crystal & space group & functional & remark & net moment [μB per atom] \\
\hline
Tm$_2$GeO$_5$ & Pnma, orthorhombic & r2SCAN & 4f moments left out & 0.0 \\
ilmenite-type LiAsO$_3$ & R$\bar{3}$, rhombohedral & r2SCAN+rVV10 & - & 0.0 \\
Ga$_3$BO$_6$ & Pnma, orthorhombic & r2SCAN & - & 0.0 \\
Sr2PtGeO6 & Fm-3m & r2SCAN & - & 0.0 \\